First-principles data

P diffusion along the coincidence interface of Ru(0001) with Si-terminated 3C-SiC(111), periodic interface cell with 4:3 surface cells, 30° between the lattices, SiC strain 1.4% × 1.4%
functional: RPBE
remark: the same calculation in r2SCAN missed its lab check; an idealized interface
migration barrier of the pair of substitutional P and a vacancy on Ru sites (along [2-1-10]): 0.97 eV
migration barrier of the pair of substitutional P and a vacancy on Ru sites (along [01-10]): 0.97 eV
migration barrier of the P interstitial or interstitialcy (along [2-1-10]): 0.79 eV
migration barrier of the P interstitial or interstitialcy (along [01-10]): 0.79 eV

P diffusion along the (10-13)[1-210] symmetric tilt grain boundary in hcp Ru
functional: DFT (PBEsol)
remark: the same calculation in r2SCAN missed its lab check
migration barrier of the pair of substitutional P and a vacancy on Ru sites (along [1-210]): 1.93 eV
migration barrier of the pair of substitutional P and a vacancy on Ru sites (along [30-3-2]): 2.86 eV
migration barrier of the P interstitial or interstitialcy (along [1-210]): 2.64 eV
migration barrier of the P interstitial or interstitialcy (along [30-3-2]): 3.98 eV